First-principles data

1. largely disordered Ti<sub>3</sub>Tl gate electrode on a-ZrO<sub>2</sub>, interfacial oxygen 7 nm⁻²: r2SCAN (remark: a learned potential made the glass) vacuum work function of the separated metal slab 3.957 eV